First-principles data

β-InSe [P6_3/mmc], bromine interstitial
functional: the study of a defect (r2SCAN+rVV10, against HSE06's band edges)
defect's formation energy in mid-gap, under the growth that favours it: 0.51 eV
interstitial's formation energy in mid-gap, from its element: -0.72 eV

InGa7As8 [F-43m], zinc interstitial
functional: the study of a defect (r2SCAN, against HSE06's band edges)
defect's formation energy in mid-gap, under the growth that favours it: 1.90 eV
interstitial's formation energy in mid-gap, from its element: 1.90 eV

Ag2Al2SeS3 [C2], vanadium dopant on an aluminum site
functional: the study of a defect (r2SCAN, against HSE06's band edges)
defect's formation energy in mid-gap, under the growth that favours it: 0.71 eV

SnGe3O8 [Immm], Te on Sn's site
functional: the study of a defect (r2SCAN, against HSE06's band edges, with one trapped carrier's self-interaction removed)
defect's formation energy in mid-gap, under the growth that favours it: -0.48 eV

In4As3P [Pmm2], aluminum interstitial
functional: the study of a defect (r2SCAN+rVV10, against HSE06's band edges)
defect's formation energy in mid-gap, under the growth that favours it: 2.07 eV
interstitial's formation energy in mid-gap, from its element: 1.31 eV

Sc2Ti2O7 [C2/m], chromium dopant on a titanium site
functional: the study of a defect (r2SCAN, against HSE06's band edges)
defect's formation energy in mid-gap, under the growth that favours it: 0.20 eV
defect's formation energy in mid-gap on its cheapest site, under the growth that favours it: 0.20 eV

AlTaO4 [Pbcn], interstitial Ru
functional: the study of a defect (r2SCAN, against HSE06's band edges, with one trapped carrier's self-interaction removed)
defect's formation energy in mid-gap, under the growth that favours it: 1.95 eV
interstitial's formation energy in mid-gap, from its element: 1.95 eV

GaAl3N4 [Pm], chromium dopant on a gallium site
functional: the study of a defect (r2SCAN, against HSE06's band edges)
defect's formation energy in mid-gap, under the growth that favours it: 1.34 eV